Computed values

Y3Bi2S [P-3m1, trigonal], P incorporated on the Bi sublattice, substitution level 1/8
functional: r2SCAN
cell parameter a: 4.256 angstrom
cell length c: 10.40 angstrom
mean dopant–neighbour distance over the 6 closest atoms: 2.878 angstrom
volume change per atom: -2.352 %